Calculated properties

Task: estimate the r²SCAN+U result for Cs₂CuNi₃F₁₂ in R3̄m.
Answer: magnetization 0.13 T and spin polarization ratio at the Fermi level 100 %

Task: estimate the r²SCAN+U+rVV10 result for RbCoSbCl₆ in P312.
Answer: magnetization 0.13 T

Q: What does r²SCAN+rVV10 give for RbNa₂Np₃S₈ in Cm?
A: The magnetization is 0.23 T.

Task: estimate the r2SCAN result for Y₂ScSi₂ in P4/mbm.
Answer: magnetization 0.064 T and spin polarization ratio at the Fermi level 14 %